cubic CuPtPdSc [F-43m]
functional: r²SCAN
ΔEf: -0.76 eV per atom

tetragonal Ag4CuY5 [P4/mmm]
functional: r²SCAN
interband imaginary permittivity ε″ at 3 eV: 5.6
interband imaginary permittivity ε″ at 5 eV: 6.0

CoNi2Pt9 [P4/mmm]
functional: r²SCAN
3d-projected electron count per Co site in the occupied bands: 7.5
occupied Co 3d band center relative to the Fermi level: -2.81 eV
3d-projected electron count per Ni site in the occupied bands: 8.7
occupied Ni 3d band center relative to the Fermi level: -2.04 eV
5d-projected electron count per Pt site in the occupied bands: 9.0
occupied Pt 5d band center relative to the Fermi level: -3.65 eV

trigonal Al2Cu3NiHf2 [P3m1]
functional: r²SCAN
bulk modulus B: 152 GPa